Computed values

Q: What does transition-state theory on HSE06-D3(BJ)//r2SCAN+rVV10 give for the reaction SiH3Me → SiH2Me* + H* (opening one of the surface's Si-Si bonds; SiH3Me = methylsilane) on Si(100)-(2×1) with Cl-Si-Si-Cl surface dimers (one Cl per dimer atom) (1.18 nm² supercell, gas pressure 10 Pa) (remark: r2SCAN+rVV10 missed its lab check on sticking probabilities; a higher saddle may lie on the way; the product can fall back, so it assumes a further step that takes 1 s; with estimated vibrations)?
A: The log₁₀ of the net reaction rate per surface site (s⁻¹) at 150 °C, side reactions ignored is -22.3, the log₁₀ of the net reaction rate per surface site (s⁻¹) at 250 °C, side reactions ignored is -19.4, the log₁₀ of the net reaction rate per surface site (s⁻¹) at 350 °C, side reactions ignored is -18.3 and the log₁₀ of the net reaction rate per surface site (s⁻¹) at 450 °C, side reactions ignored is -17.5.

Task: estimate the transition-state theory on optB88-vdW//r2SCAN+rVV10 result for the reaction triazole → C2H2N3* + H* (by N-H scission, opening one of the surface's Si-O bonds; triazole = 1,2,4-triazole) on a-SiO₂ with a surface OH coverage of 4.1 per nm² (1.45 nm² supercell, gas pressure 10 Pa) (remark: r2SCAN+rVV10 missed its lab check on sticking probabilities; one patch of a glass that a learned potential made; the product can fall back, so it assumes a further step that takes 1 s; the slab has a lower form; with estimated vibrations).
Answer: log₁₀ of the net reaction rate per surface site (s⁻¹) at 150 °C, side reactions ignored -15.9, log₁₀ of the net reaction rate per surface site (s⁻¹) at 250 °C, side reactions ignored -14.2, log₁₀ of the net reaction rate per surface site (s⁻¹) at 350 °C, side reactions ignored -14.3 and log₁₀ of the net reaction rate per surface site (s⁻¹) at 450 °C, side reactions ignored -14.4

Q: What does transition-state theory on rev-vdW-DF2//r2SCAN+rVV10 give for the reaction O-H* + HfCpCl3 → O-Hf(C5H5)Cl2* + HCl (HfCpCl3 = trichloro(cyclopentadienyl)hafnium) on amorphous TiO2 with 4.1 OH per nm² (1.46 nm² cell, gas at 10 Pa) (remark: this method missed its lab check on sticking probabilities; one patch of a glass that a learned potential made; with estimated vibrations)?
A: The log₁₀ of the net reaction rate per surface site (s⁻¹) at 150 °C, side reactions ignored is 4.1, the log₁₀ of the net reaction rate per surface site (s⁻¹) at 250 °C, side reactions ignored is 4.1, the log₁₀ of the net reaction rate per surface site (s⁻¹) at 350 °C, side reactions ignored is 4.0 and the log₁₀ of the net reaction rate per surface site (s⁻¹) at 450 °C, side reactions ignored is 3.7.

Task: estimate the transition-state theory on r2SCAN+rVV10 result for the reaction SiMe2(nBu)(NMe2) → C8H20NSi* + H* (by C-H scission; SiMe2(nBu)(NMe2) = butyl(dimethylamino)dimethylsilane) on clean molybdenum (110) surface (1.12 nm² supercell, gas pressure 10 Pa) (remark: this method missed its lab check on sticking probabilities; assumes that the H is carried off; crowded by its periodic images).
Answer: log₁₀ of the net reaction rate per surface site (s⁻¹) at 150 °C, side reactions ignored 4.3, log₁₀ of the net reaction rate per surface site (s⁻¹) at 250 °C, side reactions ignored 4.3, log₁₀ of the net reaction rate per surface site (s⁻¹) at 350 °C, side reactions ignored 4.2 and log₁₀ of the net reaction rate per surface site (s⁻¹) at 450 °C, side reactions ignored 4.2

Task: estimate the transition-state theory on rev-vdW-DF2//r2SCAN+rVV10 result for the reaction [C2H3O2]* + MoCl5 → Cl* + [C2H3O2]MoCl4* at a full inhibitor layer of acetic acid (bound by AcOH → C2H3O2* + ½ H2; 6.8 per nm²), less one molecule per cell, on clean cobalt (0001) surface (1.47 nm² supercell, gas pressure 10 Pa) (remark: not checked against measurements; from a constrained structure, not a true saddle; the adsorbed precursor is ionized, so this holds only at about one per cell; the product can fall back, so it assumes a further step that takes 1 s; the rate leaves out the wait in a deeper state, so may be far too fast; the top may be a constrained point on the way into the layer; with estimated vibrations).
Answer: log₁₀ of the net reaction rate per surface site (s⁻¹) at 250 °C, side reactions ignored 3.9, log₁₀ of the net reaction rate per surface site (s⁻¹) at 400 °C, side reactions ignored 0.5 and log₁₀ of the net reaction rate per surface site (s⁻¹) at 550 °C, side reactions ignored -2.1

Q: What does transition-state theory on optB88-vdW//r2SCAN+rVV10 give for the reaction SiMe3(NHSiMe3) → Si2C5H16N* + CH3* (SiMe3(NHSiMe3) = hexamethyldisilazane) on clean tungsten (110) surface (1.13 nm² supercell, gas pressure 10 Pa) (remark: r2SCAN+rVV10 missed its lab check on sticking probabilities; the product can fall back, so it assumes a further step that takes 1 s; with estimated vibrations)?
A: The log₁₀ of the net reaction rate per surface site (s⁻¹) at 150 °C, side reactions ignored is -0.8, the log₁₀ of the net reaction rate per surface site (s⁻¹) at 250 °C, side reactions ignored is -1.3, the log₁₀ of the net reaction rate per surface site (s⁻¹) at 350 °C, side reactions ignored is -2.4 and the log₁₀ of the net reaction rate per surface site (s⁻¹) at 450 °C, side reactions ignored is -4.2.

Task: estimate the transition-state theory on r2SCAN+rVV10 result for the reaction [C2H3O2]* + MoO2Br2 → Br* + [C2H3O2]MoO2Br* at a full inhibitor layer of acetic acid (bound by AcOH + OH* → C2H3O2* + H2O; 5.4 per nm²) on a-Al₂O₃ with a surface OH coverage of 7.2 per nm² (1.11 nm² supercell, gas pressure 10 Pa) (remark: not checked against measurements; a chelated product may be lower; from a constrained structure, not a true saddle; includes a rearrangement of the surface; one patch of a glass that a learned potential made; other bonds change too; the product can fall back, so it assumes a further step that takes 1 s; the reference layer relaxed to a lower form; the slab has a lower form; with estimated vibrations).
Answer: log₁₀ of the net reaction rate per surface site (s⁻¹) at 250 °C, side reactions ignored -15.3, log₁₀ of the net reaction rate per surface site (s⁻¹) at 400 °C, side reactions ignored -14.9 and log₁₀ of the net reaction rate per surface site (s⁻¹) at 550 °C, side reactions ignored -14.7

Task: estimate the transition-state theory on r2SCAN+rVV10 result for the reaction [C2H5O]* + MoCl5 → Cl* + [C2H5O]MoCl4 at a full inhibitor layer of ethanol (bound by EtOH → C2H5O* + ½ H2; 5.7 per nm²) on clean ruthenium (0001) surface (1.57 nm² supercell, gas pressure 10 Pa) (remark: not checked against measurements; a lower path may exist; from a constrained structure, not a true saddle; the adsorbed precursor is ionized, so this holds only at about one per cell; the products lie above the transition state; the separated products may be too high; the top may be a constrained point on the way into the layer; with estimated vibrations).
Answer: log₁₀ of the net reaction rate per surface site (s⁻¹) at 250 °C, side reactions ignored 3.8, log₁₀ of the net reaction rate per surface site (s⁻¹) at 400 °C, side reactions ignored 4.0 and log₁₀ of the net reaction rate per surface site (s⁻¹) at 550 °C, side reactions ignored 3.8

Task: estimate the transition-state theory on ωB97M-V//r2SCAN+rVV10 result for the reaction O-H* + Hf(MeCp)2Me(OMe) → O-Hf(MeCp)2(OMe)* + CH4 (Hf(MeCp)2Me(OMe) = methoxo(methyl)bis(methylcyclopentadienyl)hafnium) on hydroxylated m-ZrO₂(1̄11) with 4.5 bridging OH/nm² (1.33 nm² supercell, gas pressure 10 Pa) (remark: r2SCAN+rVV10 missed its lab check on sticking probabilities; includes a rearrangement of the surface; other bonds change too; with estimated vibrations).
Answer: log₁₀ of the net reaction rate per surface site (s⁻¹) at 150 °C, side reactions ignored 3.9, log₁₀ of the net reaction rate per surface site (s⁻¹) at 250 °C, side reactions ignored 4.0, log₁₀ of the net reaction rate per surface site (s⁻¹) at 350 °C, side reactions ignored 3.5 and log₁₀ of the net reaction rate per surface site (s⁻¹) at 450 °C, side reactions ignored 2.6

Q: What does transition-state theory on optB88-vdW//r2SCAN+rVV10 give for the reaction ethanedithiol → C2H5S2* + H* (by S-H scission, opening one of the surface's Si-N bonds; ethanedithiol = 1,2-ethanedithiol) on amorphous Si₃N₄ film surface with NH₂ and NH site densities of 4.3 and 4.3 nm⁻², respectively (1.16 nm² supercell, gas pressure 10 Pa) (remark: r2SCAN+rVV10 missed its lab check on sticking probabilities; a lower path may exist; its edge-sharing tetrahedra may be unusually reactive; one patch of a glass that a learned potential made; the product can fall back, so it assumes a further step that takes 1 s; the slab has a lower form; with estimated vibrations)?
A: The log₁₀ of the net reaction rate per surface site (s⁻¹) at 150 °C, side reactions ignored is -6.1, the log₁₀ of the net reaction rate per surface site (s⁻¹) at 250 °C, side reactions ignored is -7.7, the log₁₀ of the net reaction rate per surface site (s⁻¹) at 350 °C, side reactions ignored is -8.8 and the log₁₀ of the net reaction rate per surface site (s⁻¹) at 450 °C, side reactions ignored is -9.6.

Task: estimate the transition-state theory on rev-vdW-DF2//r2SCAN+rVV10 result for the reaction HfCp(NMe2)3 → C11H22HfN3* + H* (by C-H scission; HfCp(NMe2)3 = (cyclopentadienyl)tris(dimethylamido)hafnium) at a full inhibitor layer of diethyl sulfide (bound by Et2S → C4H9S* + ½ H2; 2.7 per nm²) on clean copper (111) surface (1.48 nm² supercell, gas pressure 10 Pa) (remark: not checked against measurements; a product has no bond to the surface, and might desorb; an unconfirmed saddle; assumes that the H is carried off; with estimated vibrations).
Answer: log₁₀ of the net reaction rate per surface site (s⁻¹) at 150 °C, side reactions ignored -11.1, log₁₀ of the net reaction rate per surface site (s⁻¹) at 250 °C, side reactions ignored -9.5 and log₁₀ of the net reaction rate per surface site (s⁻¹) at 350 °C, side reactions ignored -8.3

Task: estimate the transition-state theory on HSE06-D3(BJ)//r2SCAN+rVV10 result for the reaction O-H* + MoO2Br2 → O-MoOBr2(OH)* on a-HfO₂ with a surface OH coverage of 6.7 per nm² (1.19 nm² supercell, gas pressure 10 Pa) (remark: r2SCAN+rVV10 missed its lab check on sticking probabilities; one patch of a glass that a learned potential made; the product can fall back, so it assumes a further step that takes 1 s).
Answer: log₁₀ of the net reaction rate per surface site (s⁻¹) at 150 °C, side reactions ignored -2.4, log₁₀ of the net reaction rate per surface site (s⁻¹) at 250 °C, side reactions ignored -1.9, log₁₀ of the net reaction rate per surface site (s⁻¹) at 350 °C, side reactions ignored -1.5 and log₁₀ of the net reaction rate per surface site (s⁻¹) at 450 °C, side reactions ignored -2.0